DFT results

Crystal	Case	Method	Remark	Result
wurtzite AlN co-doped with Ca (16.7% of cation sites) and Si (16.7% of cation sites)	stress-free, Al₃₂Ca₈Si₈N₄₈ SQS supercell, one configuration, monodomain	LDA	the same calculation in r2SCAN+rVV10 missed its lab check; functionals disagree widely	piezoelectric charge constant d33 6.8 pm/V; effective thin-film piezoelectric constant d33,f, clamped in plane, along c 4.54 pm/V
free-standing (112) slab of tetragonal (P42/nmc) Hf₀.₅Zr₀.₅O₂ with 8 cation layers	orientation referred to a 3.6 Å × 3.6 Å × 5.2 Å cell, cation planes alternately Hf and Zr, 1 surface O per 37 Å² on each face replaced with 2 Cl apiece	r2SCAN+rVV10	not checked against measurements; the film left that phase as it relaxed, and what it became depends on the search	bond length averaged over cation layer 1 as counted from each of the two surfaces 2.164 Å; bond length averaged over cation layer 2 as counted from each of the two surfaces 2.125 Å; bond length averaged over cation layer 3 as counted from each of the two surfaces 2.136 Å; bond length averaged over cation layer 4 as counted from each of the two surfaces 2.134 Å
isolated K⁰–Pt⁰ atom pair	zero of energy at infinitely separated atoms, lowest electronic state obtained	scalar-relativistic CCSD(T)	not checked against measurements; lacks spin-orbit coupling, which matters here	two-body interaction energy at 1 Å separation 145.2 eV; two-body interaction energy at 1.1 Å separation 91.56 eV; two-body interaction energy at 1.2 Å separation 58.07 eV; two-body interaction energy at 1.3 Å separation 36.53 eV; two-body interaction energy at 1.4 Å separation 22.55 eV; two-body interaction energy at 1.5 Å separation 13.51 eV
the gas-phase dissociative ionization e⁻ + NCO → CN⁺ + O + 2 e⁻	parent molecule: the neutral radical of the isocyanato ligand	PBE0-D3(BJ)//ωB97X-D3(BJ)	not checked against measurements	minimum energy thermochemically required for the reaction at 0 K 20.09 eV
single W adatom on Si(100)-(2×1), with one NH2 and one H on each dimer, and every NH2 on the same side of the row	any adsorbate–surface reaction included	HSE06+D3(BJ)//r2SCAN+rVV10	the same calculation in r2SCAN+rVV10 missed its lab check; an atom lies within the surface; it reacts with the surface, and a lower structure may well be missing	atomic binding energy to the surface, referenced to the atom in vacuum (positive if bound) 4.40 eV
tetragonal (P42/nmc) HfO2 with uncompensated vacancies on 3.12% of the O sites	clamped to the polar phase's (001) plane at -2% biaxial strain, in its own lowest orientation, Hf32O62 cell	r2SCAN+rVV10	-	Bader charge of Hf (average) 2.66 e; Bader charge of O (average) -1.37 e
adatom on Cu(111)	reaction Cu* + 2 H(Me2amd)(g) → Cu(Me2amd)2(g) + H2(g) (Me2amd = N,N'-dimethylacetamidinate) at the added Cu atom (originally bonded to 3 Cu), A = 1.37 nm² per surface cell	r2SCAN+rVV10	not checked against measurements	overall ΔE per removed atom 1.13 eV
first intermediate in the aqueous cleavage of the Si-As bond of SiH2(OH)-AsH2 (a cluster model of arsenic-doped silicon) by F⁻	3 further explicit waters, etchant at 1 mol/L, associative path; at this point: adduct	B3LYP-D4/C-PCM	-	length of the Si–As bond to the leaving group 2.560 Å; length of the new Si-F bond 1.762 Å; angle between the newly bound group and the leaving group at the reaction center 178 °
rhodium film strained to the in-plane lattice constant of bare TiN(100)	-	RPBE	the same calculation in r2SCAN+rVV10 missed its lab check on wetting	formation energy per atom of monolayer 1 relative to the unstrained bulk metal (negative = wetting) 0.98 eV; energy change per atom on transferring metal from its unstrained bulk to monolayer 2 0.24 eV; energy change per atom on transferring metal from its unstrained bulk to monolayer 3 0.15 eV; γ(1 ML/substrate) − γ(bare substrate), with μ_metal = E_bulk 1.75 J/m2; first-layer binding energy per atom with respect to isolated gas-phase atoms (positive if bound) 4.01 eV
single Ir adatom on W(110)-(2×1)-O with 0.5 ML of O in threefold hollow sites	-	transition-state theory on rev-vdW-DF2 with r2SCAN+rVV10's prefactor	the same calculation in r2SCAN+rVV10 missed its lab check on barriers	jump rate per path along the easiest diffusion direction at 25 °C 2.2e-08 s⁻¹; jump rate per path along the easiest diffusion direction at 100 °C 0.00023 s⁻¹; jump rate per path along the easiest diffusion direction at 250 °C 8.2 s⁻¹; jump rate per path along the easiest diffusion direction at 400 °C 2800 s⁻¹
bare (0001) face of ruthenium	reaction [C2H3O2]* + AlMe3 → Me* + [C2H3O2]AlMe2* (AlMe3 = trimethylaluminium) at a full inhibitor layer of acetic acid (bound by AcOH → C2H3O2* + ½ H2; 7.6 per nm²), slab cell with a surface area of 1.57 nm²	rev-vdW-DF2//r2SCAN+rVV10	not checked against measurements	transition-state energy relative to the separated reactants 1.10 eV; energy barrier with respect to the adsorbed state 1.72 eV
clean α-Al₂O₃(0001)	surface O atom (bonded to 3 Al, and to Hf of the adsorbate; 0.2 Å below the adsorbate-free surface's top heavy atom; one of 2 alike) beside the adsorbed product of the step HfCl3* → HfCl2* + Cl* (earlier: HfCl4 dissociates at its bond to Cl), at a coverage of 0.73/nm²	r2SCAN on r2SCAN+rVV10 geometries	the product may have lower forms	ground-state q_Bader(O) -1.56 e; QTAIM charge of O in the presence of the core hole, including the hole's charge -0.93 e; spread of the O 1s initial-state shifts across like atoms (highest minus lowest) 0.06 eV
H2O2 adsorbed on bare monoclinic ZrO2(-111)	coverage 0.75 per nm², reacted: split into O2H (on Zr) and H (on O), 1 O-H bond opened	HSE06-D3//r2SCAN+rVV10	other products may be lower	ΔE_ads, reactive, from the gas phase (exothermic < 0) -1.97 eV
gas-phase dissociative ionization e⁻ + Rh(chd) → Rh⁺ + chd + 2 e⁻	chd: 1,3-cyclohexadiene	B2GP-PLYP-D3(BJ)//ωB97X-D3(BJ)	not checked against measurements; an atom's spin-orbit lowering may be too small	minimum energy thermochemically required for the reaction at 0 K 9.55 eV
aqueous oxidation of the Si-H bond of Si(SiH3)3-H (a cluster model of silicon) by H2O2 with F⁻	microsolvated by 3 additional waters, 1 M etchant with its components preassociated, oxidation via a stepwise route	ωB97M-V/C-PCM//B3LYP-D4	this method missed its lab check	ΔGRC relative to isolated reactants (T = 25 °C) 28.6 kJ mol⁻¹; Gibbs energy of activation Δ‡G for TS1 measured from the isolated reactants (formation of the Si-F bond, 25 °C) 68.7 kJ mol⁻¹; ΔG of the adduct intermediate with respect to the separate reactants at 25 °C 50.3 kJ mol⁻¹; Gibbs free energy of TS2 (H–O formation, Si–H and O–O cleavage, H transfer) relative to the separated reactants at 25 °C 129.4 kJ mol⁻¹; ΔGPC relative to isolated reactants (T = 25 °C) -374.0 kJ mol⁻¹
aqueous Ge(OH)₃-OGe(OH)₃ + H₂SO₄ reaction (Ge–O cleavage, GeO₂ cluster model)	reactants plus 3 explicit H2O, preformed etchant complex conc. 1 M, associative mechanism	ωB97M-V/C-PCM//B3LYP-D4	this method missed its lab check; the change with temperature is unreliable	common logarithm of the transition-state theory (TST) rate per bond per second with 1 molar pre-associated etchant at 80 °C 5.9; common logarithm of the transition-state theory (TST) rate per bond per second with 1 molar pre-associated etchant at 160 °C 5.0
SiFN(CH₃)₂* → N(CH₃)₂* + SiF* on Si-terminated TaSi₂(10-12)	-	optB88-vdW//rev-vdW-DF2	the same calculation in rev-vdW-DF2 missed its lab check	activation barrier relative to the adsorbed reactant 0.37 eV
SnO₂ (P42/mnm) at a substitutional W doping level of 5.7×10²⁰/cm³ (2.08% of Sn positions)	periodic neutral impurities, r2SCAN lattice of the undoped host, spin-orbit coupling neglected	TASK on r2SCAN geometries	the same calculation in HSE06 missed its lab check; dopant states pin the Fermi level, so the carrier count is an estimate	optical bandgap increase with EF raised rigidly in the undoped host bands to give the same electron count 0.834 eV; optical effective mass of the undoped host in the rigid-band approximation at the same electron concentration 0.344 m_e; unscreened free-carrier plasma energy from rigid filling of the undoped host's conduction bands to the same electron concentration 1.35 eV
gaseous Mo(EtCp)2H2	name: bis(ethylcyclopentadienyl)dihydridomolybdenum	r2SCAN-D4//ωB97X-D3(BJ)	not checked against measurements; the ion is at best metastable	adiabatic electron affinity Eea -0.40 eV; E(neutral) − E(anion) at the anion's equilibrium geometry 0.70 eV
subsurface H_i in NiSi₂(111) (Si termination)	2.0 H/nm², most stable site at a depth of 2.58–5.16 Å	RPBE on rescaled rev-vdW-DF2 geometries	the same calculation in rev-vdW-DF2 missed its lab check on pure metals	H solution energy relative to half a gas-phase H₂ molecule (negative if exothermic) 1.66 eV; ΔE vs. H(ads) 1.88 eV
gas-phase reaction WOI4 → WOI3 + I	-	a collision-limit estimate on r2SCAN-D4//PBE0-D3(BJ)	not checked against measurements	common logarithm of an upper bound on the high-pressure-limit rate constant in s⁻¹ at 200 °C 3.5; common logarithm of an upper bound on the high-pressure-limit rate constant in s⁻¹ at 300 °C 6.0; common logarithm of an upper bound on the high-pressure-limit rate constant in s⁻¹ at 400 °C 7.7
barium-doped HfO₂ in the polar Pca2_1 phase, Ba on 3.12% of cation sites with compensating V_O on 1.56% of O sites	(111) thin film, -3% epitaxial strain, one Hf₃₁BaO₆₃ SQS supercell, lowest unconstrained path found for ferroelectric switching of 32 f.u.	LDA	not checked against measurements	polarisation switching barrier 22.2 meV per formula unit
a-InGaZnO (In:Ga:Zn = 1:1:4)	O atom (bonded to 1 Ga and 3 Zn; 3.47 Å from the defect) at interstitial H (charge +1; as a hydroxyl; nearest metals Zn at 2.3 Å, Zn at 2.4 Å, Zn at 2.4 Å, Zn at 2.6 Å and Zn at 2.7 Å)	r2SCAN	not checked against measurements; a learned potential made the glass; includes a lasting rearrangement of the glass; without the cell's charged background, about 0.2 eV higher per unit of positive charge; with the core hole its sign may differ	initial-state O 1s binding energy relative to the average for oxygen in the defect-free film -0.04 eV; ΔEB(O 1s, initial state) with respect to the same site in the defect-free cell -0.03 eV
a-InGaZnO (In:Ga:Zn = 2:1:1)	O atom (bonded to 3 In and 1 Zn; 2.90 Å from the defect) at interstitial H (charge -1; as H on metal; nearest metals Zn at 1.6 Å, In at 1.8 Å, In at 3.2 Å, In at 3.4 Å and Ga at 3.5 Å)	r2SCAN	such values missed their lab check; a learned potential made the glass; usually not the lowest form at this charge; includes a lasting rearrangement of the glass	NQCC C_Q for ¹⁷O -2.13 MHz; quadrupolar asymmetry parameter ηQ 0.86